[PET-OMat-S (machine-learned potential)] MgCdHF3 (space group Cmcm, #63), under 12 GPa: atomic volume = 11.4 Å³ per atom
[DFT (LDA)] Cd4S3Se (space group P3m1): atomic volume = 25.2 Å³ per atom
[DFT (LDA)] MgZn5Se6 (space group P3m1), +0.8% biaxial strain in the (10-10) plane: atomic volume = 22.5 Å³ per atom
[DFT-PBE] PtPdTe2Se2 (space group Pm, #6), under 1.5 GPa: density of states within about 0.2 eV of the Fermi energy = 0.421 states/eV per atom